Computed values

Calculations on a neutral O interstitial in BiSbSe3 (space group Pmn21) (40-atom cell, from the pure elements) with r2SCAN+D3(BJ) yield an energy of formation of -0.63 eV.
With r2SCAN+SOC, we obtain for a neutral Ir vacancy in SrIr2B2 (space group Fddd) (30-atom cell, from the pure elements) (remark: doubtful: it includes the strain energy of another functional's geometry) an energy of formation of 2.90 eV.
Calculations on a neutral Pt vacancy (VPt) (next to 3 Au, 6 Cu and 3 Pt) in Pt3Au2Cu4 (space group C2/m, no. 12) (36-atom host supercell, chemical potentials taken from the elemental phases) with HSE06 (remark: doubtful: it includes the strain energy of another functional's geometry) yield an energy of formation of 1.02 eV.
With r2SCAN, we obtain for a neutral Ge vacancy in Ba2Al7Ge (space group P-4m2) (40-atom cell, from the pure elements) an energy of formation of 1.15 eV.
With N12, we obtain for a neutral Nb vacancy (VNb) (site 1 of 5) in ordered NbAs0.125P0.875 (space group P1, no. 1) (32-atom host supercell, chemical potentials taken from the elemental phases) (remark: doubtful: it includes the strain energy of another functional's geometry) an energy of formation of 5.33 eV.
With PBEsol, we obtain for a neutral Ca vacancy (VCa) in Ca2Pt3AgGe4 (space group P-4m2, no. 115) (30-atom host supercell, chemical potentials taken from the elemental phases) an energy of formation of 3.51 eV.
With PBEsol, we obtain for a neutral Al vacancy (VAl) in Al2S3 (dialuminum trisulfide) (space group I4_1md, no. 109) (40-site supercell, μ_S at the S-rich limit) an energy of formation of 1.91 eV.
With vdW-DF-cx, we obtain for a neutral Mo interstitial (Mo_i) in WTiMo2S8 (space group Pmm2, no. 25) (24-atom host supercell, chemical potentials taken from the elemental phases) (remark: doubtful: it includes the strain energy of another functional's geometry) an energy of formation of 0.03 eV.
With optPBE-vdW, we obtain for a neutral O vacancy (VO) in CaY2AlO (space group P4/mmm, no. 123) (30-atom host supercell, chemical potentials taken from the elemental phases) (remark: doubtful: it includes the strain energy of another functional's geometry) an energy of formation of 7.26 eV.
Calculations on a neutral Mn-on-Te antisite (next to 2 Mn and 1 Ti) in a sheet of Ti2MnTe6 (27-atom cell, from the pure elements) with PET-OMat-S (machine-learned potential) (remark: doubtful: a label or description may not fit the structure that was computed) yield an energy of formation of 2.05 eV.
With rVV10, we obtain for a neutral In vacancy (VIn) (next to 1 Ga, 1 Se and 2 Te) in ordered In0.75Ga0.25Te0.5Se0.5 (space group Pm, no. 6) (32-atom host supercell, chemical potentials taken from the elemental phases) an energy of formation of 1.88 eV.
Calculations on neutral Pu on the Sr site (PuSr) in SrPuO4 (space group R-3m, no. 166) (24-atom host supercell, chemical potentials taken from the elemental phases) with PBEsol yield an energy of formation of -2.96 eV.